Relaxed structures from a DFT study of interstitial Al at the C core of the 90° Shockley partial in SiC (F-43m)

They can include metastable forms and reference structures, such as a clean host or a free molecule. Learned potentials proposed many of the starting structures, and made any amorphous part.

The defect in the dipole's cell (AlC288Si288, net moment 1 μB), relaxed in r2SCAN:
577
Lattice="15.0888 -15.1411 0.0158 16.9147 15.1411 -0.0209 0 0 12.3218" pbc="T T T"
C 8.439 -7.889 0.011
C 13.818 -7.889 0.006
C 19.137 -7.865 0.007
Si 15.603 -7.257 0.008
Si 20.906 -7.245 0.006
C 15.631 -5.371 0.011
C 20.925 -5.372 0.013
Si 22.698 -4.771 0.024
Si 6.602 -4.695 0.008
Si 12.083 -4.719 0.003
Si 17.414 -4.739 0.012
C 17.497 -2.855 0.017
C 22.754 -2.879 0.031
C 27.882 -2.936 0.012
C 6.527 -2.804 0.004
C 12.18 -2.829 0.004
Si 2.885 -2.196 0.008
Si 14.013 -2.204 0.01
Si 19.278 -2.228 0.019
C 2.63 -0.308 0.03
C 14.264 -0.32 0.012
C 19.432 -0.339 0.043
Si 0.83 0.32 0.001
Si 16.054 0.316 0.009
Si 21.213 0.252 0.028
Si 6.054 0.364 0.015
C 27.272 2.141 -0.004
C 16.268 2.205 0.007
C 21.643 2.151 0.002
C 11.067 2.347 -0.004
Si 18.066 2.837 0.01
Si 12.821 2.897 0.005
C 18.152 4.729 0.004
C 23.538 4.687 0.023
C 12.867 4.764 0.008
Si 25.348 5.328 0.002
Si 14.63 5.373 0.005
Si 19.943 5.355 0.009
C 9.341 7.252 -0.002
C 14.64 7.251 0.005
C 19.968 7.251 0
Si 11.107 7.857 0.017
Si 16.404 7.883 -0.001
Si 21.754 7.891 0.004
C 11.089 9.723 0.039
C 16.372 9.77 -0.008
C 21.733 9.79 -0.008
Si 12.845 10.341 0.005
Si 18.135 10.406 -0.011
Si 14.506 12.896 -0.015
Si 10.904 0.5 0.142
Si 23.509 2.783 0.1
Si 24.533 -2.327 0.151
C 25.102 -0.497 0.567
Si 8.808 0.508 1.168
C 26.63 -0.504 1.31
C 9.404 -2.735 1.45
C 13.063 -12.938 1.541
Si 14.825 -12.293 1.546
C 14.741 -10.406 1.546
C 20.033 -10.363 1.532
Si 11.132 -9.805 1.548
Si 16.509 -9.769 1.547
C 11.126 -7.892 1.544
C 16.489 -7.885 1.547
C 21.776 -7.875 1.542
Si 12.926 -7.256 1.548
Si 18.259 -7.248 1.548
C 18.284 -5.369 1.55
C 7.548 -5.301 1.544
Si 9.365 -4.663 1.508
Si 26.984 -2.342 1.546
Si 11.327 -2.154 1.53
C 22.116 -0.379 1.504
Si 30.227 0.31 1.522
C 3.265 2.23 1.532
C 13.641 2.217 1.547
C 8.446 2.324 1.468
Si 26.274 2.726 1.542
Si 4.986 2.908 1.517
Si 10.198 2.95 1.528
C 15.495 4.733 1.546
C 20.838 4.714 1.55
C 26.242 4.661 1.53
C 10.219 4.8 1.541
Si 6.698 5.408 1.51
Si 11.989 5.381 1.546
Si 17.272 5.365 1.546
C 17.294 7.256 1.54
C 22.664 7.254 1.544
Si 13.754 7.865 1.547
Si 19.072 7.89 1.54
C 13.727 9.739 1.547
C 19.047 9.785 1.532
Si 15.476 10.386 1.535
Si 20.825 10.431 1.532
C 15.395 12.271 1.524
Si 17.131 12.926 1.523
C 16.925 14.818 1.523
Si 23.546 -7.286 1.552
Si 7.543 -7.232 1.555
C 12.956 -5.358 1.55
C 23.543 -5.436 1.559
Si 20.058 -4.751 1.553
Si 25.296 -4.836 1.618
Si 14.76 -4.734 1.552
C 20.132 -2.868 1.551
C 3.832 -2.813 1.552
C 14.854 -2.843 1.559
Si 21.906 -2.271 1.562
Si 16.66 -2.209 1.559
Si 5.616 -2.143 1.567
C 5.345 -0.255 1.613
C 11.74 -0.302 1.595
C 16.855 -0.321 1.568
Si 3.492 0.345 1.562
Si 13.481 0.324 1.569
Si 18.645 0.314 1.569
C 24.374 2.107 1.637
C 18.932 2.202 1.554
Si 15.418 2.846 1.55
Si 20.762 2.815 1.565
Si 22.643 5.337 1.57
C 11.991 7.245 1.554
C 25.272 -2.989 1.698
Si 23.894 0.231 1.813
C 9.082 -0.277 2.893
Si 27.436 0.262 2.943
Si 8.597 -2.105 3.022
C 29.309 -0.34 3.002
Si 21.316 0.268 3.046
C 27.252 2.161 3.047
Si 7.578 2.953 3.017
C 7.58 4.807 3.046
Si 14.484 12.91 3.049
C 15.723 -12.927 3.086
Si 17.472 -12.283 3.091
C 12.053 -10.424 3.083
C 17.398 -10.4 3.087
Si 13.838 -9.781 3.085
Si 19.152 -9.756 3.083
C 8.44 -7.886 3.09
C 13.822 -7.889 3.086
C 19.131 -7.885 3.086
Si 15.606 -7.255 3.087
Si 20.894 -7.269 3.084
Si 10.235 -7.232 3.081
C 15.639 -5.368 3.089
C 20.901 -5.412 3.09
C 10.252 -5.306 3.07
Si 22.667 -4.842 3.094
Si 12.074 -4.706 3.089
Si 17.424 -4.734 3.09
Si 6.653 -4.637 3.091
C 22.672 -3.016 3.091
C 27.866 -2.911 3.09
C 12.15 -2.809 3.102
C 17.52 -2.849 3.091
C 6.647 -2.671 3.09
Si 2.879 -2.198 3.087
Si 14.004 -2.194 3.102
Si 19.308 -2.223 3.092
C 2.641 -0.307 3.088
C 14.259 -0.311 3.131
C 19.516 -0.333 3.083
Si 0.848 0.323 3.072
Si 10.853 0.348 3.095
Si 16.054 0.322 3.116
C 11.01 2.24 3.064
C 16.27 2.211 3.094
C 21.648 2.158 3.107
C 5.823 2.356 3.069
Si 18.067 2.847 3.093
Si 29.043 2.82 3.052
Si 12.785 2.854 3.082
C 12.846 4.735 3.086
C 18.154 4.738 3.088
C 23.543 4.681 3.118
Si 25.35 5.329 3.078
Si 9.342 5.405 3.076
Si 14.619 5.359 3.086
Si 19.948 5.362 3.09
C 14.634 7.239 3.085
C 9.339 7.259 3.084
C 19.977 7.265 3.08
Si 11.11 7.848 3.1
Si 16.401 7.877 3.081
Si 21.769 7.909 3.08
C 11.097 9.701 3.121
C 16.371 9.764 3.075
C 21.764 9.829 3.071
Si 12.837 10.35 3.088
Si 18.133 10.402 3.072
C 18.041 12.291 3.063
Si 24.357 -2.349 3.248
Si 6.019 0.506 3.216
Si 23.524 2.757 3.175
C 23.851 -0.512 3.684
Si 8.106 0.515 4.253
C 22.309 -0.499 4.415
C 26.765 -0.383 4.509
C 13.048 -12.94 4.612
Si 14.818 -12.299 4.623
C 14.738 -10.41 4.626
C 20.031 -10.359 4.633
Si 11.153 -9.779 4.623
Si 16.507 -9.771 4.627
C 11.139 -7.875 4.62
C 16.488 -7.887 4.628
C 21.778 -7.874 4.625
Si 18.258 -7.251 4.626
Si 23.547 -7.277 4.641
Si 7.543 -7.23 4.631
Si 12.935 -7.248 4.625
C 12.966 -5.354 4.624
C 18.284 -5.373 4.63
C 23.545 -5.422 4.647
C 7.548 -5.302 4.63
Si 20.057 -4.762 4.63
Si 9.362 -4.664 4.622
Si 14.769 -4.731 4.629
C 20.132 -2.888 4.631
C 3.815 -2.832 4.621
C 14.873 -2.844 4.632
C 9.396 -2.737 4.62
Si 21.905 -2.327 4.616
Si 26.974 -2.278 4.612
Si 16.684 -2.206 4.633
Si 5.581 -2.144 4.627
C 16.916 -0.32 4.637
Si 3.431 0.337 4.646
Si 18.719 0.314 4.625
Si 30.176 0.307 4.562
C 3.258 2.231 4.621
C 13.627 2.222 4.63
C 18.94 2.206 4.631
C 8.437 2.326 4.553
Si 15.413 2.847 4.63
Si 20.764 2.821 4.629
Si 26.346 2.81 4.617
Si 4.981 2.914 4.621
Si 10.192 2.906 4.603
C 15.491 4.734 4.628
C 20.838 4.72 4.63
C 26.282 4.712 4.611
C 10.214 4.773 4.613
Si 22.642 5.348 4.636
Si 6.699 5.407 4.597
Si 11.984 5.37 4.628
Si 17.271 5.365 4.627
C 11.99 7.235 4.636
C 17.292 7.254 4.622
C 22.663 7.262 4.623
Si 13.752 7.861 4.625
Si 19.071 7.883 4.621
C 13.726 9.735 4.62
C 19.044 9.777 4.612
Si 15.472 10.39 4.611
Si 20.82 10.423 4.61
C 15.386 12.281 4.594
Si 17.125 12.929 4.597
C 16.908 14.822 4.579
Si 25.305 -4.827 4.675
C 25.286 -2.974 4.715
Si 11.283 -2.155 4.656
C 5.172 -0.282 4.682
C 11.551 -0.268 4.702
Si 13.407 0.34 4.659
C 24.563 2.142 4.708
Si 25.014 0.255 4.887
C 7.827 -0.282 5.962
Si 27.59 0.259 6.048
C 10.268 -5.329 6.15
C 27.864 -2.924 6.147
Si 8.32 -2.136 6.095
C 19.621 -0.338 6.121
C 29.382 -0.343 6.111
Si 21.509 0.256 6.072
C 21.695 2.156 6.142
C 27.279 2.157 6.143
C 5.875 2.26 6.146
Si 29.055 2.83 6.142
Si 7.588 2.941 6.105
C 7.578 4.797 6.132
C 18.043 12.296 6.14
Si 14.487 12.902 6.131
C 15.715 -12.927 6.166
Si 17.464 -12.282 6.171
C 12.059 -10.415 6.164
C 17.397 -10.395 6.169
Si 13.841 -9.776 6.167
Si 19.15 -9.737 6.165
C 8.443 -7.88 6.172
C 13.823 -7.884 6.167
C 19.137 -7.865 6.167
Si 15.608 -7.253 6.169
Si 10.242 -7.238 6.161
Si 20.906 -7.247 6.166
C 15.641 -5.365 6.171
C 20.927 -5.373 6.173
Si 22.7 -4.777 6.187
Si 6.602 -4.693 6.169
Si 12.086 -4.716 6.164
Si 17.428 -4.733 6.171
C 22.757 -2.891 6.188
C 6.527 -2.803 6.166
C 12.184 -2.826 6.164
C 17.531 -2.845 6.172
Si 2.885 -2.195 6.168
Si 14.018 -2.2 6.168
Si 19.33 -2.222 6.165
C 2.629 -0.308 6.19
C 14.267 -0.316 6.169
Si 0.828 0.321 6.159
Si 16.059 0.321 6.157
Si 6.056 0.364 6.178
C 16.273 2.21 6.17
C 11.066 2.349 6.159
Si 18.074 2.842 6.167
Si 23.545 2.775 6.178
Si 12.818 2.899 6.168
C 18.154 4.732 6.169
C 23.55 4.694 6.171
C 12.865 4.766 6.171
Si 19.948 5.349 6.168
Si 25.356 5.339 6.152
Si 9.343 5.395 6.153
Si 14.628 5.375 6.168
C 19.97 7.248 6.165
C 9.339 7.253 6.164
C 14.64 7.252 6.166
Si 11.107 7.851 6.178
Si 16.404 7.884 6.161
Si 21.754 7.893 6.16
C 11.089 9.712 6.197
C 16.372 9.771 6.152
C 21.733 9.792 6.152
Si 12.837 10.348 6.156
Si 18.135 10.406 6.15
Si 24.535 -2.326 6.302
Si 10.9 0.503 6.306
C 25.09 -0.501 6.66
Si 8.807 0.51 7.332
C 26.625 -0.505 7.431
C 9.405 -2.733 7.611
Si 18.695 0.303 7.648
C 8.445 2.325 7.631
C 13.058 -12.939 7.697
Si 14.822 -12.295 7.706
C 14.741 -10.407 7.707
C 20.033 -10.36 7.694
Si 11.14 -9.8 7.704
Si 16.509 -9.768 7.709
C 11.131 -7.887 7.704
C 16.491 -7.884 7.709
C 21.777 -7.869 7.705
Si 12.93 -7.253 7.708
Si 23.544 -7.275 7.719
Si 7.547 -7.226 7.712
Si 18.262 -7.245 7.709
C 12.96 -5.355 7.71
C 18.291 -5.365 7.712
C 23.541 -5.42 7.732
C 7.55 -5.298 7.706
Si 9.367 -4.66 7.668
Si 14.764 -4.732 7.71
Si 20.067 -4.745 7.714
C 20.151 -2.861 7.715
C 3.832 -2.813 7.713
C 14.862 -2.842 7.713
Si 21.935 -2.258 7.725
Si 26.983 -2.34 7.688
Si 11.329 -2.153 7.69
Si 16.673 -2.21 7.706
Si 5.615 -2.143 7.728
C 22.188 -0.369 7.689
C 16.889 -0.322 7.687
Si 3.491 0.346 7.722
Si 13.483 0.326 7.725
Si 30.202 0.308 7.654
C 3.265 2.231 7.693
C 13.642 2.219 7.708
C 18.964 2.19 7.704
Si 26.292 2.738 7.682
Si 15.419 2.847 7.709
Si 20.801 2.784 7.694
Si 4.986 2.91 7.678
Si 10.197 2.951 7.691
C 15.495 4.735 7.708
C 20.855 4.693 7.713
C 26.254 4.672 7.688
C 10.218 4.801 7.704
Si 6.698 5.413 7.673
Si 11.989 5.383 7.709
Si 17.273 5.365 7.707
Si 22.648 5.354 7.699
C 11.991 7.246 7.717
C 17.294 7.256 7.702
C 22.666 7.262 7.701
Si 13.752 7.868 7.706
Si 19.073 7.889 7.7
C 13.724 9.743 7.7
C 19.047 9.784 7.693
Si 15.473 10.39 7.69
Si 20.825 10.431 7.692
C 15.388 12.275 7.672
Si 17.125 12.928 7.676
C 16.909 14.819 7.67
Si 25.301 -4.838 7.771
C 25.285 -3.005 7.836
C 5.344 -0.255 7.774
C 11.742 -0.3 7.754
C 24.405 2.147 7.754
Si 24.027 0.255 7.928
C 9.084 -0.276 9.056
Si 27.451 0.239 9.089
C 15.721 -12.927 9.245
C 12.049 -10.432 9.244
C 17.399 -10.398 9.248
Si 13.836 -9.785 9.246
Si 19.154 -9.751 9.244
C 13.819 -7.893 9.247
C 19.136 -7.876 9.248
Si 15.604 -7.259 9.248
Si 20.901 -7.252 9.248
Si 10.24 -7.228 9.241
C 15.634 -5.373 9.249
C 10.254 -5.305 9.231
Si 12.076 -4.706 9.249
C 17.506 -2.86 9.249
C 27.874 -2.915 9.24
Si 2.877 -2.198 9.246
Si 19.287 -2.25 9.25
Si 8.598 -2.104 9.183
C 19.419 -0.361 9.207
C 2.636 -0.307 9.244
C 29.325 -0.342 9.15
Si 21.165 0.185 9.163
Si 0.839 0.322 9.224
C 27.239 2.141 9.208
C 11.01 2.239 9.225
C 16.279 2.206 9.246
C 5.823 2.357 9.23
Si 18.078 2.835 9.242
Si 29.042 2.81 9.213
Si 12.786 2.854 9.242
Si 23.568 2.886 9.225
Si 7.578 2.955 9.179
C 12.846 4.736 9.248
C 18.16 4.729 9.244
C 7.58 4.811 9.207
Si 25.372 5.347 9.231
Si 9.342 5.409 9.238
Si 14.619 5.36 9.246
Si 19.952 5.355 9.244
C 14.633 7.241 9.245
C 9.339 7.264 9.247
C 19.979 7.259 9.239
Si 16.399 7.878 9.241
Si 21.769 7.908 9.24
C 16.368 9.767 9.233
C 21.764 9.828 9.233
Si 12.84 10.349 9.243
Si 18.131 10.404 9.23
C 18.037 12.293 9.219
Si 14.491 12.91 9.202
Si 17.471 -12.283 9.252
C 8.446 -7.88 9.252
C 20.913 -5.386 9.258
Si 22.678 -4.786 9.269
Si 17.418 -4.742 9.25
Si 6.653 -4.637 9.252
C 22.704 -2.927 9.284
C 12.153 -2.809 9.26
C 6.647 -2.671 9.252
Si 14.007 -2.196 9.256
C 14.271 -0.313 9.277
Si 10.855 0.347 9.256
Si 16.07 0.317 9.252
C 21.705 2.114 9.305
C 23.551 4.737 9.267
Si 11.11 7.852 9.263
C 11.098 9.707 9.283
Si 24.432 -2.291 9.37
Si 6.018 0.507 9.376
C 24.426 -0.435 9.572
Si 8.106 0.515 10.414
Al 23.119 0.762 10.435
C 26.987 -0.427 10.742
Si 30.184 0.301 10.723
C 8.437 2.326 10.713
C 16.913 14.822 10.739
C 13.044 -12.947 10.776
Si 14.816 -12.303 10.785
C 14.735 -10.414 10.788
C 20.032 -10.356 10.793
Si 11.15 -9.791 10.785
Si 16.506 -9.774 10.788
C 11.133 -7.885 10.781
C 16.485 -7.89 10.789
C 21.781 -7.866 10.787
Si 12.931 -7.255 10.785
Si 18.255 -7.252 10.789
Si 23.549 -7.265 10.8
Si 7.544 -7.23 10.794
C 12.961 -5.36 10.785
C 18.275 -5.378 10.793
C 23.551 -5.403 10.809
C 7.548 -5.304 10.791
Si 20.045 -4.758 10.797
Si 25.31 -4.807 10.836
Si 9.362 -4.665 10.783
Si 14.762 -4.736 10.789
C 20.103 -2.894 10.804
C 3.814 -2.832 10.781
C 14.862 -2.849 10.791
C 9.397 -2.738 10.781
Si 21.865 -2.283 10.815
Si 27.03 -2.312 10.792
Si 11.286 -2.156 10.815
Si 16.667 -2.214 10.791
Si 5.58 -2.144 10.787
C 21.787 -0.458 10.796
C 5.169 -0.282 10.841
C 16.884 -0.328 10.792
Si 3.428 0.337 10.804
Si 13.418 0.336 10.814
Si 18.665 0.301 10.794
C 3.258 2.231 10.781
C 13.63 2.219 10.787
C 18.939 2.192 10.786
Si 15.417 2.841 10.785
Si 20.749 2.826 10.808
Si 26.358 2.783 10.779
Si 4.981 2.916 10.781
Si 10.193 2.906 10.763
C 15.493 4.73 10.786
C 20.838 4.717 10.787
C 26.265 4.686 10.774
C 10.215 4.773 10.773
Si 6.701 5.412 10.758
Si 11.984 5.372 10.789
Si 17.273 5.361 10.783
Si 22.636 5.353 10.809
C 11.99 7.239 10.798
C 17.292 7.251 10.78
C 22.663 7.261 10.786
Si 13.753 7.863 10.786
Si 19.071 7.883 10.779
C 13.726 9.737 10.782
C 19.043 9.777 10.77
Si 15.473 10.39 10.771
Si 20.819 10.422 10.771
C 15.387 12.281 10.755
Si 17.127 12.928 10.757
C 25.308 -2.942 10.879
C 11.559 -0.27 10.86
C 24.501 2.126 10.885
Si 25.309 0.132 11.055
C 7.826 -0.282 12.121
C 15.715 -12.928 12.328
Si 17.464 -12.283 12.332
C 12.054 -10.421 12.327
C 17.397 -10.396 12.329
Si 13.839 -9.78 12.329
Si 19.15 -9.737 12.326
Si 10.238 -7.245 12.323
C 10.265 -5.334 12.311
Si 8.319 -2.137 12.255
C 29.443 -0.348 12.308
Si 27.68 0.251 12.286
C 5.875 2.26 12.305
Si 29.057 2.829 12.308
Si 7.588 2.941 12.265
C 7.579 4.798 12.291
Si 9.345 5.395 12.311
C 18.043 12.296 12.303
